DFT results

transition-state theory on rev-vdW-DF2//r2SCAN+rVV10 predicts that the etch step H2O2(g) → H2O (near the surface, with no covalent bond to it) + O (on its neighbour Ge and a further Si), with the surface's Ge-Si parted (the first reaction of H2O2 near the Si-Ge back bond of (*Ge)(*Si)(*SiH)SiH; Ge in place of one of the site's Si neighbours) on Si(100)-(2×1), with one H on each dimer atom (1.18 nm² cell) (remark: r2SCAN+rVV10 missed its lab check on barriers; another bond may react more easily) has a log10 of the gas-surface reaction rate per open site in s⁻¹ at 1 Torr and 25 °C, gas phase as the initial state of -3.4, a log10 of the gas-surface reaction rate per open site in s⁻¹ at 1 Torr and 250 °C, gas phase as the initial state of -1.0, a log10 of the gas-surface reaction rate per open site in s⁻¹ at 1 Torr and 600 °C, gas phase as the initial state of 0.5, a log10 of the rate constant (s⁻¹) from the adsorbed state at 25 °C of 2.9 and a log10 of the rate constant (s⁻¹) from the adsorbed state at 250 °C of 6.7.